{"compound": "Mg4Pd5Au", "space_group": "P4/mmm", "system": "(110) surface, 4.5 Å film", "method": "r2SCAN meta-GGA", "mean nearest-neighbour distance [Å]": 2.651, "distance between the top and bottom atomic planes of the slab [Å]": 2.916, "minimum atomic pair distance r_min [Å]": 2.625}
{"compound": "Au4Si", "space_group": "C2221", "system": "(001) slab, 3.9 Å thin film", "method": "r2SCAN meta-GGA", "mean nearest-neighbour distance [Å]": 2.556, "distance between the top and bottom atomic planes of the slab [Å]": 2.781, "minimum atomic pair distance r_min [Å]": 2.436}
{"compound": "Sc2PTe2", "space_group": "R-3m", "system": "ultrathin sheet, 3 layers thick", "method": "r2SCAN+D3(BJ)", "mean nearest-neighbour distance [Å]": 2.754, "geometric thickness (center to center of the outermost atoms) [Å]": 27.00, "average layer spacing d_avg [Å]": 10.08}
{"compound": "MoCoNi2", "space_group": "Cmcm", "system": "(001) surface, 8.3 Å film", "method": "r2SCAN meta-GGA", "mean nearest-neighbour distance [Å]": 2.429, "distance between the top and bottom atomic planes of the slab [Å]": 6.160, "minimum atomic pair distance r_min [Å]": 2.369}
{"compound": "Zr3SSe5", "space_group": "P31m", "system": "sheet, 2 layers", "method": "HSE06+D3", "mean nearest-neighbour distance [Å]": 2.626, "geometric thickness (center to center of the outermost atoms) [Å]": 9.472, "average layer spacing d_avg [Å]": 6.318}
{"compound": "LaPdZnGe2", "space_group": "I-4m2", "system": "(100) slab, 6.3 Å thin film", "method": "r2SCAN meta-GGA", "remark": "doubtful: the cell's symmetry or starting geometry may have kept it from a lower structure", "mean nearest-neighbour distance [Å]": 2.649, "distance between the top and bottom atomic planes of the slab [Å]": 4.715, "minimum atomic pair distance r_min [Å]": 2.451}
{"compound": "MgN6", "space_group": "Fddd", "method": "r2SCAN meta-GGA", "mean nearest-neighbour distance [Å]": 1.291, "lattice constant a [Å]": 6.696, "unit cell dimension b [Å]": 9.277, "mean separation ⟨d⟩ between magnesium and its 8 closest neighbors [Å]": 2.533}
{"compound": "Ag2In", "space_group": "I41/amd", "system": "(001) slab, 12.6 Å thin film", "method": "r2SCAN meta-GGA", "mean nearest-neighbour distance [Å]": 2.917, "distance between the top and bottom atomic planes of the slab [Å]": 10.77, "minimum atomic pair distance r_min [Å]": 2.878}
{"compound": "ordered In0.25Ga0.75Se", "space_group": "Cm", "system": "ultrathin sheet, 2 layers thick", "method": "HSE06+D3", "mean nearest-neighbour distance [Å]": 2.479, "geometric thickness (center to center of the outermost atoms) [Å]": 13.40, "average layer spacing d_avg [Å]": 8.368}
{"compound": "Ag2CuSn", "space_group": "Pmmn", "system": "(100) slab, 4.6 Å thin film", "method": "r2SCAN meta-GGA", "mean nearest-neighbour distance [Å]": 2.780, "distance between the top and bottom atomic planes of the slab [Å]": 2.676, "minimum atomic pair distance r_min [Å]": 2.770}
{"compound": "Co2Pt2Ni3", "space_group": "I4/mmm", "system": "(101) surface, 7.8 Å film", "method": "r2SCAN meta-GGA", "mean nearest-neighbour distance [Å]": 2.421, "distance between the top and bottom atomic planes of the slab [Å]": 6.898, "minimum atomic pair distance r_min [Å]": 2.329}
{"compound": "Sr2Ag", "space_group": "I4/mcm", "system": "(101) slab, 7.9 Å thin film", "method": "r2SCAN meta-GGA", "mean nearest-neighbour distance [Å]": 3.279, "distance between the top and bottom atomic planes of the slab [Å]": 6.083, "minimum atomic pair distance r_min [Å]": 3.173}
{"compound": "MgSc4Ag", "space_group": "P4/mmm", "system": "(101) slab, 12.6 Å thin film", "method": "r2SCAN meta-GGA", "mean nearest-neighbour distance [Å]": 3.050, "distance between the top and bottom atomic planes of the slab [Å]": 11.37, "minimum atomic pair distance r_min [Å]": 2.905}
{"compound": "GaSn2Bi", "space_group": "I-42d", "system": "(110) slab, 9.1 Å thin film", "method": "DFT (PBEsol)", "mean nearest-neighbour distance [Å]": 2.721, "distance between the top and bottom atomic planes of the slab [Å]": 7.810, "minimum atomic pair distance r_min [Å]": 2.618}
{"compound": "Ni7Al3", "space_group": "C2/m", "system": "(010) slab, 5.4 Å thin film", "method": "r2SCAN meta-GGA", "mean nearest-neighbour distance [Å]": 2.373, "distance between the top and bottom atomic planes of the slab [Å]": 4.658, "minimum atomic pair distance r_min [Å]": 2.265}
{"compound": "Pt2Ag5", "system": "(100)-oriented slab, approximately 9 Å thick, {310} in cubic notation, with mercury replacing the outermost silver", "method": "DFT (PBEsol)", "mean nearest-neighbour distance [Å]": 2.722, "geometric thickness (center to center of the outermost atoms) [Å]": 7.822, "substituent–host NN distance in the slab [Å]": 2.715}
{"compound": "Pb3Sn2SeTe4", "space_group": "I4/mmm", "system": "(110) surface, 9.5 Å film", "method": "HSE06 hybrid DFT", "mean nearest-neighbour distance [Å]": 3.079, "distance between the top and bottom atomic planes of the slab [Å]": 6.407, "minimum atomic pair distance r_min [Å]": 2.922}
{"compound": "Ca4PbTe5", "space_group": "I4/mmm", "system": "(100) surface, 6.7 Å film", "method": "r2SCAN meta-GGA", "mean nearest-neighbour distance [Å]": 3.140, "distance between the top and bottom atomic planes of the slab [Å]": 4.813, "minimum atomic pair distance r_min [Å]": 3.068}
{"compound": "Y5SiSe5", "space_group": "C2/m", "system": "(010) slab, 8.5 Å thin film", "method": "r2SCAN meta-GGA", "mean nearest-neighbour distance [Å]": 2.812, "distance between the top and bottom atomic planes of the slab [Å]": 6.513, "minimum atomic pair distance r_min [Å]": 2.731}
{"compound": "LaBiO2Se", "space_group": "P21/m", "system": "(010) slab, 8.1 Å thin film", "method": "HSE06 hybrid DFT", "mean nearest-neighbour distance [Å]": 2.363, "distance between the top and bottom atomic planes of the slab [Å]": 6.096, "minimum atomic pair distance r_min [Å]": 2.111}
{"compound": "MnPt5", "space_group": "Cmmm", "system": "(100) surface, 7.7 Å film", "method": "DFT (PBEsol)", "mean nearest-neighbour distance [Å]": 2.678, "distance between the top and bottom atomic planes of the slab [Å]": 5.899, "minimum atomic pair distance r_min [Å]": 2.638}
{"compound": "La4Ga2Al", "space_group": "R-3m", "system": "(10-11) slab, 13.3 Å thin film", "method": "r2SCAN meta-GGA", "mean nearest-neighbour distance [Å]": 3.089, "distance between the top and bottom atomic planes of the slab [Å]": 12.40, "minimum atomic pair distance r_min [Å]": 2.969}
{"compound": "MgSc3Zn", "system": "(010) film, about 10 Å thick ({001} on the underlying tetragonal axes), with Li for the outermost Sc", "method": "DFT (PBEsol)", "mean nearest-neighbour distance [Å]": 2.839, "geometric thickness (center to center of the outermost atoms) [Å]": 6.915, "substituent–host NN distance in the slab [Å]": 2.798}
{"compound": "Y5P4S", "system": "(100) film, about 9 Å thick ({310} on the underlying cubic axes), with Sc for the outermost Y", "method": "DFT (PBEsol)", "mean nearest-neighbour distance [Å]": 2.655, "geometric thickness (center to center of the outermost atoms) [Å]": 7.950, "substituent–host NN distance in the slab [Å]": 2.501}
{"compound": "Ti2VMoC4", "space_group": "R3m", "system": "(11-20) slab, 6.0 Å thin film", "method": "r2SCAN meta-GGA", "mean nearest-neighbour distance [Å]": 1.991, "distance between the top and bottom atomic planes of the slab [Å]": 4.596, "minimum atomic pair distance r_min [Å]": 1.890}
{"compound": "CoTeO3", "space_group": "Pnma", "system": "(001) slab, 5.3 Å thin film", "method": "HSE06 hybrid DFT", "remark": "not the ground state", "mean nearest-neighbour distance [Å]": 1.890, "distance between the top and bottom atomic planes of the slab [Å]": 4.444, "minimum atomic pair distance r_min [Å]": 1.872}
{"compound": "TaMo3C2N2", "space_group": "P-6m2", "system": "(11-20) slab, 7.2 Å thin film", "method": "r2SCAN meta-GGA", "mean nearest-neighbour distance [Å]": 2.072, "distance between the top and bottom atomic planes of the slab [Å]": 5.751, "minimum atomic pair distance r_min [Å]": 2.001}
{"compound": "Cs2TeCl4I2", "space_group": "I4/mmm", "system": "(101) surface, 12.5 Å film", "method": "HSE06 hybrid DFT", "mean nearest-neighbour distance [Å]": 2.879, "distance between the top and bottom atomic planes of the slab [Å]": 10.61, "minimum atomic pair distance r_min [Å]": 2.535}
{"compound": "ZnTiO3", "space_group": "Cmc21", "system": "(010) slab, 20.5 Å thin film", "method": "HSE06 hybrid DFT", "mean nearest-neighbour distance [Å]": 1.887, "distance between the top and bottom atomic planes of the slab [Å]": 18.70, "minimum atomic pair distance r_min [Å]": 1.834}
{"compound": "Hf4ZrSe8Te2", "space_group": "Cm", "system": "ultrathin sheet, 2 layers thick", "method": "r2SCAN+D3(BJ)", "mean nearest-neighbour distance [Å]": 2.692, "geometric thickness (center to center of the outermost atoms) [Å]": 10.08, "average layer spacing d_avg [Å]": 6.378}
{"compound": "CaPd4P2", "space_group": "P42/mnm", "system": "(001) slab, 9.2 Å thin film", "method": "r2SCAN meta-GGA", "mean nearest-neighbour distance [Å]": 2.471, "distance between the top and bottom atomic planes of the slab [Å]": 7.602, "minimum atomic pair distance r_min [Å]": 2.344}
{"compound": "AgBO2", "space_group": "C2/c", "system": "(001) slab, 11.4 Å thin film", "method": "HSE06 hybrid DFT", "mean nearest-neighbour distance [Å]": 1.602, "distance between the top and bottom atomic planes of the slab [Å]": 10.68, "minimum atomic pair distance r_min [Å]": 1.289}